RbLiTlCl3 (space group P21/m) was studied in r²SCAN+rVV10, where its me* (2° from a*) equals 0.55 m0, its me*[010] equals 1.1 m0 and its electron m* at 2° relative to the c axis equals 6.3 m0.

Within DFT-r2SCAN, Zr3Ir2PdAl3 (space group P-62m) (remark: metallic, and in good metals electrons carry most of the heat) is found to have a Wiedemann–Franz estimate of the electron thermal conductivity in PBEsol at 300 K of 14 W/mK, a Pugh ratio (K/G) of 2.64, a vl of 5.29 km/s, a shear wave velocity of 2.65 km/s, a mean sound velocity vm of 2.98 km/s, a Debye temp. of 342 K and a κ_min of 0.88 W/mK.

monoclinic FeClF₆ (space group P2₁, no. 4) was studied in r²SCAN+U+rVV10, where its net magnetic moment μ equals 0.0 μB per atom.

tetragonal BaTi₂As₂ (space group I4/mmm, no. 139) was studied in DFT-r2SCAN, where its plasma frequency equals 2.82 eV, its square root of the mean-square Fermi velocity equals 3.00 ×10⁵ m/s, its λ × ρ0 equals 18.9 ×10⁻¹⁶ Ω m², its minimum plasma frequency equals 2.36 eV, its Drude plasma energy (maximum over directions) equals 3.03 eV and its product of bulk resistivity and mean free path (ρ0λ) along the optimal axis equals 16.4 ×10⁻¹⁶ Ω m².

Within r²SCAN shifted to the HSE06 gap, Ba2CuMgSb2F14 (space group P-1) is found to have a refractive index n at 24° from [100] (λ = 589 nm) of 1.57, a real part of the refractive index at 589 nm with the electric field 50° off the b axis of 1.57 and a refractive index n for 589 nm light polarised at 40° to the c axis of 1.59.

PuP2IO8 (space group C2/m) was studied in DFT-r2SCAN, where its net magnetic moment μ equals 0.0 μB per atom.

BaNiIrCu (space group R3m) was studied in DFT-r2SCAN, where its closest Ni–Ir contact distance equals 2.45 Å, its closest Ir–Cu contact distance equals 2.47 Å and its closest Ba–Ni contact distance equals 2.95 Å.

trigonal K₃Zn₂NiF₉ (space group P3̄m1, no. 164) was studied in r²SCAN+U, where its enthalpy of formation equals -2.8 eV/atom.